DFT results

Calculations on the W 4f photoelectron line of δ-WN [P-6m2] (reference: tungsten, in space group 229) with r²SCAN yield a binding energy from the Fermi level of 32.64 eV, a binding energy shift of 1.24 eV, an initial state part of the shift of 1.63 eV and a screening part of the shift of -0.39 eV.

With r²SCAN, we obtain for the In 3d photoelectron line of In3 Ir1 [P42/mnm] (reference: indium, in space group 139) a binding energy from the Fermi level of 444.36 eV, a binding energy shift of 0.46 eV, an initial state part of the shift of 0.33 eV and a screening part of the shift of 0.13 eV.

Calculations on the Sr 3d5/2 photoelectron line of P7 Pd12 Sr2 [P-3] with HSE06 yield a binding energy from the Fermi level of 131.37 eV.

With HSE06, we obtain for the B 1s photoelectron line of AlB2-type ScB2 [P6/mmm] a binding energy from the Fermi level of 186.68 eV.

Calculations on the V 2p photoelectron line of D022 VAl3 [I4/mmm] (reference: vanadium, in space group 229) with r²SCAN yield a binding energy from the Fermi level of 512.47 eV, a binding energy shift of 0.37 eV, an initial state part of the shift of 0.29 eV and a screening part of the shift of 0.08 eV.

Calculations on the Ru 3d5/2 photoelectron line of In1 Ru1 Sc2 [P4/mmm] with HSE06 yield a binding energy from the Fermi level of 277.76 eV.

With r²SCAN, we obtain for the Au 4f core level of CaAu2Ge2 [I4/mmm] (reference: gold, in space group 225) a binding energy from the Fermi level of 84.82 eV, a binding energy shift of 0.82 eV, an initial state part of the shift of 0.74 eV and a screening part of the shift of 0.08 eV.

With r²SCAN, we obtain for the Y 3d photoelectron line of full-Heusler YPd2Sb (reference: yttrium, in space group 194) a binding energy from the Fermi level of 156.35 eV, a binding energy shift of 0.55 eV, an initial state part of the shift of 0.13 eV and a screening part of the shift of 0.43 eV.

Calculations on the C 1s photoelectron line of rock-salt TaC [Fm-3m] (reference: graphite, in space group 194) with r²SCAN yield a binding energy from the Fermi level of 282.87 eV, a binding energy shift of -1.53 eV, an initial state part of the shift of -0.22 eV and a screening part of the shift of -1.31 eV.

With r²SCAN, we obtain for the Ta 4f photoelectron line of Ta1 Te4 [P4/mcc] (reference: tantalum, in space group 229) a binding energy from the Fermi level of 23.51 eV, a binding energy shift of 1.91 eV, an initial state part of the shift of 2.00 eV and a screening part of the shift of -0.09 eV.

With r²SCAN, we obtain for the O 1s photoelectron line of Ba2 In1 O6 Pt1 [R-3m] (reference: IrO2, in space group 136) a binding energy from the Fermi level of 527.78 eV, a binding energy shift of -2.22 eV, an initial state part of the shift of -2.44 eV and a screening part of the shift of 0.23 eV.

With r²SCAN, we obtain for the Cu 2p core level of Pt7Cu [Fm-3m] (reference: copper, in space group 225) a binding energy from the Fermi level of 931.73 eV, a binding energy shift of -0.97 eV, an initial state part of the shift of -1.25 eV and a screening part of the shift of 0.27 eV.

Calculations on the O 1s core level of WO2 [P42/mnm] with r2SCAN+U (remark: The crystal has few states at the Fermi level, so the lifted electron may raise that level in the supercell, and the energy with it. In r2SCAN such crystals' lines lay up to 0.8 eV above those with the electron taken out) yield a binding energy from the Fermi level of 530.34 eV.

With r²SCAN, we obtain for the Al 2p photoelectron line of Al2 W1 [P6422] (reference: aluminium, in space group 225) a binding energy from the Fermi level of 71.31 eV, a binding energy shift of -1.39 eV, an initial state part of the shift of -1.63 eV and a screening part of the shift of 0.25 eV.

With r²SCAN, we obtain for the In 3d photoelectron line of In3 Se4 [R-3m] (reference: indium, in space group 139) a binding energy from the Fermi level of 444.18 eV, a binding energy shift of 0.28 eV, an initial state part of the shift of 0.30 eV and a screening part of the shift of -0.02 eV.

With HSE06, we obtain for the Si 2p3/2 core level of Ta2Si [I4/mcm] a binding energy from the Fermi level of 99.05 eV.